DFT results

a single W adatom on Cu(100) with Sn in a quarter of its top layer
functional: r2SCAN+rVV10
remark: the adatom is metastable, as it's lower once it enters or rearranges the surface; the added element's arrangement is assumed
shortest adatom–Cu bond length at the global-minimum site: 2.47 Å
perpendicular height over the clean surface's highest atom, in the most favorable site: 1.34 Å
Bader charge at the preferred adsorption site: 0.23 e
adatom local spin magnetic moment, magnitude, by Hirshfeld analysis at the energetically most favourable site: 3.39 Bohr magnetons